Computed values

formula; symmetry; case; functional; result
D022 VNi₃; -; -; DFT (LDA); "density of states within about 0.2 eV of the Fermi level 0.673 states/eV per atom; mean Fermi velocity 2.713 10⁵ m/s"
HfCoGe2; P4/nmm; +1.5% biaxial strain in the (110) plane; mBEEF; density of states within about 0.2 eV of the Fermi level 0.414 states/eV per atom
SrPt₄In; F-43m, cubic; -; rSCAN; density of states within about 0.2 eV of the Fermi level 0.328 states/eV per atom
GaAl₃N₃As; P3m1, trigonal; lattice parameters set to GaAl₃N₃Sb values; rVV10; density of states within about 0.2 eV of the Fermi level 0.174 states/eV per atom
AuPd₂In; I4/mmm, tetragonal; -; DFT (r2SCAN); "density of states within about 0.2 eV of the Fermi level 0.254 states/eV per atom; Drude plasma energy (mean over directions) 6.725 eV; Drude plasma energy (in the basal plane) 5.809 eV; Drude plasma energy (along c) 8.258 eV; resistivity times mean free path, ρλ (mean over directions) 11.88 10⁻¹⁶ Ω m²; resistivity times mean free path, ρλ (in the basal plane) 15.40 10⁻¹⁶ Ω m²"
Zn₂MgAl₂; I4/mmm, tetragonal; -; HISS; density of states within about 0.2 eV of the Fermi level 0.221 states/eV per atom
Hf4N; Pm-3m; -1.5% uniaxial strain along [001]; hybrid DFT (HSE06); "density of states within about 0.2 eV of the Fermi level 0.769 states/eV per atom; energy relative to the unstrained cell 2.312 meV/atom; uniaxial stress, positive in tension -2.777 GPa"
HfZrMoZn; P4mm; -; SCAN; "density of states within about 0.2 eV of the Fermi level 0.859 states/eV per atom; mean Fermi velocity 3.883 10⁵ m/s"